Simulation summary

Calculations on Ge on Al's site next to interstitial N in wurtzite AlN [P63mc] (charge -2, Cs symmetry) with r2SCAN yield a bond length N-Ge (at the defect) of 1.771 Å and a net spin moment of 0 μB.